Simulation summary

monoclinic La2SiO5 (10-1) with a tetragonal CuBSe2 (110) overlayer | r2SCAN+rVV10 with HSE06 band edges | valence-band edge of CuBSe2 above that of La2SiO5 1.92 eV | conduction-band edge of CuBSe2 above that of La2SiO5 -1.98 eV
rhombohedral InSe (0001) with a cubic AlAs (111)B overlayer, fit 2 | r2SCAN+rVV10 with HSE06 band edges | valence-band edge of AlAs above that of InSe 0.851 eV | conduction-band edge of AlAs above that of InSe 1.71 eV
cubic ZnS (110) with a rhombohedral NaErS2 (10-14) overlayer | r2SCAN+rVV10 with HSE06 band edges (remark: 4f levels left out) | valence-band edge of NaErS2 above that of ZnS -0.455 eV | conduction-band edge of NaErS2 above that of ZnS -0.721 eV
cubic CaO (100) with a tetragonal ZnF2 (100) overlayer | r2SCAN+rVV10 with HSE06 band edges | valence-band edge of ZnF2 above that of CaO -4.41 eV | conduction-band edge of ZnF2 above that of CaO -3.57 eV